DFT results

Crystal	Space group	Functional	Remark	Result
Pt5IrWTa	Amm2, #38	DFT-HSE06	-	bulk modulus 311 GPa
InPO4	P6222	WC	doubtful	hole mass (harmonic mean over directions) 3.917 m_e